DFT results

Calculations on MoF₆·H₂O (space group Cm) with r2SCAN+rVV10 yield an enthalpy of formation of -2.21 eV per atom.
With r²SCAN, we obtain for BaV3Au (space group P4/nmm) an enthalpy of formation of -0.26 eV per atom.
Calculations on Mo₂O₅ (space group P4/n) with r2SCAN+U yield an enthalpy of formation of -1.84 eV per atom.
Calculations on V₂SiO₆ (space group P4₂/mnm) with HSE06 yield an enthalpy of formation of -2.62 eV per atom.
With r²SCAN, we obtain for MgGa₂TiO₆ (space group P1̄) an enthalpy of formation of -2.64 eV per atom.
With r²SCAN, we obtain for AlWO₂Cl₄ (space group C2/m) an enthalpy of formation of -1.82 eV per atom.
Calculations on Au2Sn3 (space group P63/mmc) (no spin) with r²SCAN yield an enthalpy of formation of -0.10 eV per atom.
Calculations on Fe2Ga2Ge3 (space group P-4m2) with r²SCAN yield an enthalpy of formation of 0.00 eV per atom.
With r²SCAN, we obtain for LuNbO₃ (space group Pbca) an enthalpy of formation of -3.29 eV per atom.
With r²SCAN, we obtain for TiMoP₂ (space group Imm2) an enthalpy of formation of -0.98 eV per atom.
Calculations on Fe₃Ru₃Ag (space group P3m1) with r²SCAN yield an enthalpy of formation of 0.17 eV per atom.
Calculations on AuSnO3 (space group Cmmm) with r²SCAN yield an enthalpy of formation of -1.05 eV per atom.
Calculations on Ni2SiTe4 (space group R3m) with r2SCAN+rVV10 yield an enthalpy of formation of -0.17 eV per atom.
With PBEsol, we obtain for ScMoFeRu₃Ga₂ (space group Cmme) an enthalpy of formation of -0.31 eV per atom.
Calculations on Ba2SrCaV2W2O12 (space group R-3) with HSE06 yield an enthalpy of formation of -2.74 eV per atom.
Calculations on FeGeTe₃ (space group Pca2₁) with r2SCAN+rVV10 yield an enthalpy of formation of 0.03 eV per atom.
With PBEsol, we obtain for HfTiMn₃SiH₃ (space group P6₃mc) an enthalpy of formation of -0.43 eV per atom.
Calculations on Cu2Hg2O5 (space group Pna21) with r2SCAN+rVV10 yield an enthalpy of formation of -0.55 eV per atom.
Calculations on SrIn₃ (space group P6₃/mmc) (no spin) with r²SCAN yield an enthalpy of formation of -0.43 eV per atom.
With r2SCAN+rVV10, we obtain for Ba₂ZnSb₂ (space group Ibam) an enthalpy of formation of -1.07 eV per atom.
Calculations on Hf₃WN₆ (space group Ia3̄) with r2SCANh yield an enthalpy of formation of -1.44 eV per atom.
Calculations on ScIrO₄ (space group I4₁md) with r²SCAN yield an enthalpy of formation of -2.03 eV per atom.
With r²SCAN, we obtain for BaAu₂O₂ (space group I4₁/amd) an enthalpy of formation of -1.27 eV per atom.
Calculations on ZrMn₂Ga₂ (space group I4/mmm) with r²SCAN yield an enthalpy of formation of -0.34 eV per atom.